Calculated properties

amorphous In-Ga-Zn oxide (In:Ga:Zn = 3:1:1), O atom (bonded to 3 In and 1 Zn; 2.89 Å from the defect) at an O vacancy holding two H (charge +2; as one H on metal and a hydroxyl; the missing O was bonded to 2 In and 1 Ga; nearest metals Ga at 1.7 Å, In at 2.3 Å, In at 2.9 Å, In at 3.3 Å and Zn at 3.4 Å) by HSE06 on r2SCAN geometries (remark: such values missed their lab check; a learned potential made the glass; includes a lasting rearrangement of the glass) => ¹⁷O quadrupole coupling constant (C_Q) 3.46 MHz
In-Ga-Zn oxide (amorphous, 3:2:1 metal atomic ratio), O atom (bonded to 1 In, 1 Ga and 2 Zn at 1.88 to 2.38 Å), undefected host, quenched structure no. 6 by r²SCAN (remark: such values missed their lab check; a learned potential made the glass) => ¹⁷O quadrupole coupling constant (C_Q) -3.08 MHz, quadrupolar asymmetry 0.45
a-Ga-Zn-O (cation ratio Ga:Zn = 1:5), O atom (bonded to 1 Ga and 3 Zn; 3.19 Å from the defect) at an O vacancy (charge 0; the missing O was bonded to 1 Ga and 3 Zn; nearest metals Zn at 1.4 Å, Zn at 1.8 Å, Zn at 1.9 Å, Ga at 3.0 Å and Zn at 3.4 Å) by LAK on r2SCAN geometries (remark: such values missed their lab check; a learned potential made the glass; includes a lasting rearrangement of the glass) => ¹⁷O quadrupole coupling constant (C_Q) 1.97 MHz
a-InGaZnO₄ (cooling rate 3 K/ps), O atom (bonded to 1 In, 1 Ga and 2 Zn; 2.68 Å from the defect) at an O vacancy holding one H (charge -1; as H on metal; the missing O was bonded to 3 Ga; nearest metals Ga at 1.7 Å, Ga at 2.0 Å, Ga at 2.2 Å, Ga at 3.0 Å and Zn at 3.3 Å) by HSE06 on r2SCAN geometries (remark: such values missed their lab check; a learned potential made the glass; metals trap two of the electrons, and in HSE06 such forms are almost never as stable as charge +1) => ¹⁷O quadrupole coupling constant (C_Q) -2.30 MHz
a-In-Ga-O (cation ratio In:Ga = 1:5), O atom (bonded to 2 In and 1 Ga; 3.19 Å from the defect) at interstitial H (charge -1; as H on metal; nearest metals Ga at 1.6 Å, Ga at 2.1 Å, In at 2.9 Å, Ga at 3.0 Å and Ga at 3.0 Å) by LAK on r2SCAN geometries (remark: such values missed their lab check; a learned potential made the glass; usually not the lowest form at this charge) => ¹⁷O quadrupole coupling constant (C_Q) 4.45 MHz
a-In-Zn-O (cation ratio In:Zn = 5:1), O atom (bonded to 4 In; 3.00 Å from the defect) at an O vacancy (charge +2; the missing O was bonded to 3 In; nearest metals In at 2.1 Å, In at 2.1 Å, In at 2.7 Å, Zn at 3.0 Å and In at 3.8 Å) by r²SCAN (remark: such values missed their lab check; a learned potential made the glass) => ¹⁷O quadrupole coupling constant (C_Q) 2.66 MHz, quadrupolar asymmetry 0.23
In-Ga-Zn oxide (amorphous, 1:3:6 metal atomic ratio), O atom (bonded to 4 Zn; 3.43 Å from the defect) at an O vacancy with one H 2.9 Å away (charge -1; as H on metal; the missing O was bonded to 1 Ga and 3 Zn; the metals nearest to the vacant site are Zn at 1.7 Å, Ga at 1.7 Å, Zn at 1.7 Å, Zn at 2.6 Å and Zn at 2.9 Å) by HSE06 on r2SCAN geometries (remark: such values missed their lab check; a learned potential made the glass; metals trap two of the electrons, and in HSE06 such forms are almost never as stable as charge +1; the sign means little, as η is near 1) => ¹⁷O quadrupole coupling constant (C_Q) 1.17 MHz
a-In-Zn-O (cation ratio In:Zn = 2:1), O atom (bonded to 3 In; 3.76 Å from the defect) at an O vacancy holding one H (charge +1; as H on metal; the missing O was bonded to 3 In; nearest metals In at 2.0 Å, In at 2.3 Å, In at 2.4 Å, In at 3.1 Å and In at 3.2 Å) by HSE06 on r2SCAN geometries (remark: such values missed their lab check; a learned potential made the glass; the structure isn't a minimum in HSE06) => ¹⁷O quadrupole coupling constant (C_Q) 6.11 MHz
a-In-Ga-O (cation ratio In:Ga = 1:2), O atom (bonded to 1 In and 2 Ga at 1.83 to 2.16 Å) (the lower in coupling of 2 such), undefected host, quenched structure no. 6 by r²SCAN (remark: such values missed their lab check; a learned potential made the glass; the sign means little, as η is near 1) => ¹⁷O quadrupole coupling constant (C_Q) 3.65 MHz, quadrupolar asymmetry 0.97
non-crystalline In₂O₃, O atom (bonded to 4 In; 3.42 Å from the defect) at an O vacancy with one H 3.8 Å away (charge -1; as H on metal; the missing O was bonded to 3 In; the metals nearest to the vacant site are In at 1.8 Å, In at 1.9 Å, In at 2.2 Å, In at 3.5 Å and In at 3.5 Å) by LAK on r2SCAN geometries (remark: such values missed their lab check; a learned potential made the glass; it may ionize in a larger cell; metals trap two of the electrons, and in HSE06 such forms are almost never as stable as charge +1) => ¹⁷O quadrupole coupling constant (C_Q) 1.38 MHz
amorphous In-Ga oxide (In:Ga = 2:1), O atom (bonded to 3 In; to 3 In and 1 Ga without the defect; 3.46 Å from the defect) at interstitial H (charge +1; as a hydroxyl; nearest metals In at 2.5 Å, In at 2.6 Å, In at 2.7 Å, In at 2.7 Å and Ga at 3.2 Å) by r²SCAN (remark: such values missed their lab check; a learned potential made the glass) => ¹⁷O quadrupole coupling constant (C_Q) 3.52 MHz, quadrupolar asymmetry 0.47
a-Ga-Zn-O (cation ratio Ga:Zn = 1:1), O atom (bonded to 2 Ga and 1 Zn; 2.86 Å from the defect) at an O vacancy holding one H (charge -1; as H on metal; the missing O was bonded to 2 Ga and 1 Zn; nearest metals Ga at 1.2 Å, Ga at 1.8 Å, Zn at 2.1 Å, Ga at 3.4 Å and Ga at 3.7 Å) by LAK on r2SCAN geometries (remark: such values missed their lab check; a learned potential made the glass; metals trap two of the electrons) => ¹⁷O quadrupole coupling constant (C_Q) 4.78 MHz
amorphous Ga-Zn oxide (Ga:Zn = 2:1), O atom (bonded to 1 Ga and 3 Zn; 2.84 Å from the defect) at an O vacancy with one H 3.5 Å away (charge -1; as H on metal; the missing O was bonded to 2 Ga and 1 Zn; the metals nearest to the vacant site are Ga at 1.3 Å, Ga at 1.8 Å, Zn at 2.1 Å, Ga at 3.2 Å and Ga at 3.5 Å) by HSE06 on r2SCAN geometries (remark: such values missed their lab check; a learned potential made the glass; metals trap two of the electrons) => ¹⁷O quadrupole coupling constant (C_Q) 2.22 MHz
a-In-Ga-O (cation ratio In:Ga = 3:1), O atom (bonded to 4 In at 2.14 to 2.45 Å), undefected host, quenched structure no. 7 by HSE06 on r2SCAN geometries (remark: such values missed their lab check; a learned potential made the glass) => ¹⁷O quadrupole coupling constant (C_Q) -4.14 MHz
In-Ga-Zn oxide (amorphous, 1:2:1 metal atomic ratio), O atom (bonded to 1 In, 1 Ga and 1 Zn; 3.10 Å from the defect) at an O vacancy holding two H (charge 0; as two H on metals; the missing O was bonded to 2 Ga and 1 Zn; nearest metals Ga at 1.7 Å, Zn at 2.6 Å, Ga at 2.6 Å, Ga at 3.1 Å and Ga at 3.1 Å) by HSE06 on r2SCAN geometries (remark: such values missed their lab check; a learned potential made the glass; includes a lasting rearrangement of the glass) => ¹⁷O quadrupole coupling constant (C_Q) 5.72 MHz
In-Ga-Zn oxide (amorphous, 1:4:1 metal atomic ratio), O atom (bonded to 1 In and 2 Ga at 1.87 to 2.12 Å), undefected host, quenched structure no. 6 by r²SCAN (remark: such values missed their lab check; a learned potential made the glass) => ¹⁷O quadrupole coupling constant (C_Q) 4.79 MHz, quadrupolar asymmetry 0.31
non-crystalline Ga₂O₃, O atom (bonded to 3 Ga; 3.13 Å from the defect) at interstitial H (charge +1; as a hydroxyl; nearest metals Ga at 2.4 Å, Ga at 2.4 Å, Ga at 2.8 Å, Ga at 3.0 Å and Ga at 3.3 Å) by LAK on r2SCAN geometries (remark: such values missed their lab check; a learned potential made the glass) => ¹⁷O quadrupole coupling constant (C_Q) 5.34 MHz
a-In-Zn-O (cation ratio In:Zn = 1:5), O atom (bonded to 4 Zn; 2.70 Å from the defect) at an O vacancy holding one H (charge -1; as H on metal; the missing O was bonded to 2 In and 1 Zn; nearest metals In at 1.7 Å, Zn at 1.8 Å, In at 2.6 Å, Zn at 2.8 Å and In at 3.0 Å) by HSE06 on r2SCAN geometries (remark: such values missed their lab check; a learned potential made the glass; it may ionize in a larger cell; metals trap two of the electrons, and in HSE06 such forms are almost never as stable as charge +1; the sign means little, as η is near 1) => ¹⁷O quadrupole coupling constant (C_Q) -1.93 MHz
amorphous In-Zn oxide (In:Zn = 1:3), O atom (bonded to 1 In and 2 Zn; 1.99 Å from the defect) at interstitial H (charge -1; as a hydroxyl; nearest metals Zn at 2.4 Å, Zn at 2.9 Å, In at 2.9 Å, Zn at 2.9 Å and In at 3.0 Å) by HSE06 on r2SCAN geometries (remark: such values missed their lab check; a learned potential made the glass; it may ionize in a larger cell; metals trap two of the electrons, and in HSE06 such forms are almost never as stable as charge +1; includes a lasting rearrangement of the glass) => ¹⁷O quadrupole coupling constant (C_Q) 4.13 MHz
amorphous In-Ga-Zn oxide (In:Ga:Zn = 1:1:2), O atom (bonded to 2 In, 1 Ga and 1 Zn; 3.03 Å from the defect) at an O vacancy holding two H (charge +2; as one H on metal and a hydroxyl; the missing O was bonded to 1 In, 1 Ga and 2 Zn; nearest metals Zn at 2.0 Å, Zn at 2.0 Å, In at 2.2 Å, Ga at 2.4 Å and Zn at 3.4 Å) by HSE06 on r2SCAN geometries (remark: such values missed their lab check; a learned potential made the glass; the sign means little, as η is near 1) => ¹⁷O quadrupole coupling constant (C_Q) 2.55 MHz
amorphous In-Ga-Zn oxide (In:Ga:Zn = 2:3:1), O atom (bonded to 1 In and 2 Ga; 2.80 Å from the defect) at an O vacancy holding one H (charge +1; as H on metal; the missing O was bonded to 1 In and 2 Ga; nearest metals Ga at 1.8 Å, In at 2.2 Å, Ga at 2.5 Å, Ga at 3.4 Å and Ga at 3.8 Å) by LAK on r2SCAN geometries (remark: such values missed their lab check; a learned potential made the glass) => ¹⁷O quadrupole coupling constant (C_Q) 4.02 MHz
In-Ga-Zn oxide (amorphous, 10:1:1 metal atomic ratio), O atom (bonded to 3 In and 1 Zn at 2.05 to 2.40 Å), undefected host, quenched structure no. 6 by HSE06 on r2SCAN geometries (remark: such values missed their lab check; a learned potential made the glass) => ¹⁷O quadrupole coupling constant (C_Q) -2.78 MHz
In-Ga-Zn oxide (amorphous, 2:1:3 metal atomic ratio), O atom (bonded to 1 In, 1 Ga and 2 Zn; 2.85 Å from the defect) at an O vacancy holding two H (charge 0; as two H on metals; the missing O was bonded to 2 In and 2 Zn; nearest metals In at 2.2 Å, In at 2.2 Å, Zn at 2.4 Å, Zn at 3.1 Å and Zn at 3.1 Å) by HSE06 on r2SCAN geometries (remark: such values missed their lab check; a learned potential made the glass) => ¹⁷O quadrupole coupling constant (C_Q) -2.38 MHz
amorphous In-Zn oxide (In:Zn = 1:2), O atom (bonded to 4 In; 3.79 Å from the defect) at interstitial H (charge +1; as a hydroxyl; nearest metals Zn at 2.2 Å, In at 2.5 Å, In at 2.7 Å, Zn at 2.8 Å and Zn at 2.9 Å) by HSE06 on r2SCAN geometries (remark: such values missed their lab check; a learned potential made the glass; the sign means little, as η is near 1) => ¹⁷O quadrupole coupling constant (C_Q) 2.31 MHz
amorphous Ga-Zn oxide (Ga:Zn = 5:1), O atom (bonded to 2 Ga and 1 Zn; 3.15 Å from the defect) at interstitial H (charge -1; as a hydroxyl; nearest metals Ga at 2.3 Å, Ga at 2.3 Å, Zn at 3.0 Å, Ga at 3.0 Å and Ga at 3.1 Å) by HSE06 on r2SCAN geometries (remark: such values missed their lab check; a learned potential made the glass; the structure isn't a minimum in HSE06; metals trap two of the electrons) => ¹⁷O quadrupole coupling constant (C_Q) 5.22 MHz
amorphous In-Ga-Zn oxide (In:Ga:Zn = 2:1:1), O atom (bonded to 2 Ga and 1 Zn; 2.79 Å from the defect) at interstitial H (charge -1; as a hydroxyl; nearest metals Zn at 2.4 Å, Zn at 2.4 Å, Ga at 2.8 Å, In at 2.9 Å and Ga at 3.0 Å) by r²SCAN (remark: such values missed their lab check; a learned potential made the glass; it may ionize in a larger cell; metals trap two of the electrons, and in HSE06 such forms are almost never as stable as charge +1) => ¹⁷O quadrupole coupling constant (C_Q) 4.76 MHz, quadrupolar asymmetry 0.67
In-Ga-Zn oxide (amorphous, 4:1:1 metal atomic ratio), O atom (bonded to 3 In and 1 Zn; 3.88 Å from the defect) at interstitial H (charge -1; as a hydroxyl; nearest metals In at 2.6 Å, In at 2.7 Å, In at 2.7 Å, In at 3.0 Å and In at 3.1 Å) by HSE06 on r2SCAN geometries (remark: such values missed their lab check; a learned potential made the glass; it may ionize in a larger cell; metals trap two of the electrons, and in HSE06 such forms are almost never as stable as charge +1) => ¹⁷O quadrupole coupling constant (C_Q) -2.42 MHz
In-Ga-Zn oxide (amorphous, 5:1:6 metal atomic ratio), O atom (bonded to 1 In and 3 Zn; 3.81 Å from the defect) at an O vacancy (charge +2; the missing O was bonded to 1 In, 1 Ga and 2 Zn; nearest metals Zn at 1.9 Å, Zn at 2.2 Å, Ga at 2.4 Å, In at 2.6 Å and Zn at 3.1 Å) by r²SCAN (remark: such values missed their lab check; a learned potential made the glass) => ¹⁷O quadrupole coupling constant (C_Q) 1.60 MHz, quadrupolar asymmetry 0.89
a-In-Ga-O (cation ratio In:Ga = 1:1), O atom (bonded to 3 In; to 3 In and 1 Ga without the defect; 2.32 Å from the defect) at an O vacancy with one H 3.0 Å away (charge +1; as H on metal; the missing O was bonded to 2 In and 2 Ga; the metals nearest to the vacant site are In at 2.2 Å, Ga at 2.4 Å, Ga at 2.4 Å, In at 2.8 Å and Ga at 3.4 Å) by r²SCAN (remark: such values missed their lab check; a learned potential made the glass; the sign means little, as η is near 1) => ¹⁷O quadrupole coupling constant (C_Q) -4.70 MHz, quadrupolar asymmetry 0.98